At the HSE06@PBE level, monoclinic Ga4B3P7 (Cm) shows a calculated bandgap of 1.39 eV.

According to PBE0, RbK5Cl6 (C2/m) has a calculated bandgap of 7.35 eV.

At the LDA level, trigonal GaAlAsSb (P3m1) shows a calculated bandgap of 0.00 eV.

At the PBE0@PBE level, LaYAl2O6 (I-42m) shows a calculated bandgap of 6.17 eV.

At the PBEsol level, monoclinic CdSn2O3 (P21/m) shows a calculated bandgap of 0.00 eV.

According to RPBE, orthorhombic NiGe (Pnma) has a calculated bandgap of 0.00 eV.

According to PBE, Mg2Zn3O5 (R3m) (-3% uniaxial strain along [0001], other dimensions held) has a calculated bandgap of 1.41 eV. In experiments on Zn0.6Mg0.4O (alloy, wurtzite, P63mc), the optical gap is 4.35 eV (film, 298 K, direct-gap plot, excitonic edge, barrier layer, optical transmittance).

At the GW (G0W0 from PBEsol) level, Al4SbAs3 (P-43m) shows a calculated bandgap of 1.23 eV.